{"formula": "Ga4B2As5Sb", "sg": "P3m1", "case": "neutral B monovacancy (VB) (site 1 of 2), 36-atom cell", "xc": "r2SCAN meta-GGA", "remark": "doubtful: the moment doesn't fit the electron count, so bands are partly filled on this k-mesh", "calculated gap between filled and empty levels [eV]": 0.000}
{"formula": "barium tin oxide Ba3SnO", "sg": "Imma", "case": "neutral Ba monovacancy (VBa) (12-fold site), 30-atom cell", "xc": "r2SCAN meta-GGA", "calculated gap between filled and empty levels [eV]": 0.000}
{"formula": "Ga2AsBi", "sg": "I-42d", "case": "substitutional Ge on the Bi site (GeBi), 10% Ge", "xc": "r2SCAN meta-GGA", "calculated gap between filled and empty levels [eV]": 0.000}
{"formula": "ordered GaAs0.625Sb0.375", "sg": "Pmm2", "case": "neutral Sb monovacancy (VSb) (site 1 of 2), 32-atom cell", "xc": "HSE06 hybrid DFT", "calculated gap between filled and empty levels [eV]": 0.000}
{"formula": "In2B5N7", "sg": "Cm", "case": "substitutional Cd on the In site (CdIn) (site 2 of 2), 16.7% Cd", "xc": "LAK", "calculated gap between filled and empty levels [eV]": 0.000}
{"formula": "Ga3NP2", "sg": "R3", "xc": "OFR2", "calculated gap between filled and empty levels [eV]": 0.000}
{"formula": "calcium scandium molybdenum oxide CaSc2MoO6", "sg": "R3", "case": "neutral Sc on the Mo site (ScMo), 40-atom cell", "xc": "HSE06 hybrid DFT", "remark": "doubtful: the run may have ended in a false, metastable or unconverged electronic or spin state", "calculated gap between filled and empty levels [eV]": 0.000, "largest spin moment on one atom [μB]": 1.032}
{"formula": "ordered Cd0.125Hg0.75Zn0.125Se", "sg": "P-42m", "case": "neutral Hg on the Se site (HgSe) (next to 3 Hg and 1 Zn), 32-atom cell", "xc": "SG4", "calculated gap between filled and empty levels [eV]": 0.117}
{"formula": "copper metasilicate", "sg": "Pmma", "case": "substitutional Sc on the Cu site (ScCu), 25% Sc", "xc": "DD-RSH-CAM", "remark": "not the ground state", "calculated gap between filled and empty levels [eV]": 3.865, "net spin moment of the cell [μB]": 2, "largest spin moment on one atom [μB]": 0.891}
{"formula": "Ba2TbSbO6", "sg": "Fm-3m", "case": "substitutional Gd on the Tb site (GdTb), 1 in 4", "xc": "HSE06 hybrid DFT", "calculated gap between filled and empty levels [eV]": 4.456, "net spin moment of the cell [μB]": 25, "largest spin moment on one atom [μB]": 6.831}
{"formula": "chalcopyrite MgSnSb2", "case": "substitutional In on the Sn site (InSn), 1 in 10", "xc": "HSE06 hybrid DFT", "calculated gap between filled and empty levels [eV]": 0.000}
{"formula": "In3Ga3As2Sb4", "sg": "P3m1", "case": "substitutional Pb on the In site (PbIn) (site 1 of 3), 1 in 9", "xc": "MS1", "calculated gap between filled and empty levels [eV]": 0.000}